| Formula | Symmetry | System | Functional | Result |
|---|---|---|---|---|
| rhombohedral EuHf(BO3)2 | R-3 | Eu-151 Moessbauer spectrometry | DFT (r2SCAN) | isomer shift at Eu nuclei (EuF3 standard) -14.5 mm/s; nuclear quadrupole coupling constant of europium -5.16 mm/s; principal component of the electric field gradient at the europium site -4.11 ×10²¹ V/m²; asymmetry parameter of the electric field gradient at Eu 0.00 |
| orthorhombic K2EuTa5O15 | Pbam | Eu-151 Moessbauer spectrometry | DFT (r2SCAN) | isomer shift at Eu nuclei (EuF3 standard) -1.6 mm/s |
| orthorhombic EuBrCl | Pnma | Eu-151 Moessbauer spectrometry | r²SCAN+rVV10 | isomer shift at Eu nuclei (EuF3 standard) -14.5 mm/s; nuclear quadrupole coupling constant of europium -7.02 mm/s; principal component of the electric field gradient at the europium site -5.58 ×10²¹ V/m²; asymmetry parameter of the electric field gradient at Eu 0.85 |
| orthorhombic KEuPO4 | Pnma | Eu-151 Moessbauer spectrometry | DFT (r2SCAN) | isomer shift at Eu nuclei (EuF3 standard) -14.8 mm/s; nuclear quadrupole coupling constant of europium -13.56 mm/s; principal component of the electric field gradient at the europium site -10.8 ×10²¹ V/m²; asymmetry parameter of the electric field gradient at Eu 0.87 |